Simulation summary

PBEsol run on In3AlGa2P3As3 in Cm finished: average distance d_avg from Al to the 4 nearest atoms = 2.447 angstrom, average distance d_avg from Ga to the 4 nearest atoms = 2.446 angstrom
PBEsol run on AlInB10As12 in Cm finished: average distance d_avg from Al to the 4 nearest atoms = 2.340 angstrom, average distance d_avg from In to the 4 nearest atoms = 2.440 angstrom
r2SCAN run on AlIn2GaSe4 in I222 finished: average distance d_avg from Al to the 4 nearest atoms = 3.275 angstrom
r2SCAN run on InAlGaSbAs2 in C2 finished: average distance d_avg from Al to the 4 nearest atoms = 2.533 angstrom, average distance d_avg from Ga to the 4 nearest atoms = 2.535 angstrom
PBE run on Al8PAs7 in Cm finished: average distance d_avg from Al to the 4 nearest atoms = 2.470 angstrom
PBEsol run on AlIn3Ga2As6 in P1 finished: average distance d_avg from Al to the 4 nearest atoms = 2.475 angstrom
PBEsol run on AlIn2B3N6 in Cm finished: average distance d_avg from Al to the 4 nearest atoms = 1.869 angstrom, average distance d_avg from In to the 4 nearest atoms = 2.111 angstrom
r2SCAN run on Al4BP5 in Cm finished: average distance d_avg from Al to the 4 nearest atoms = 2.352 angstrom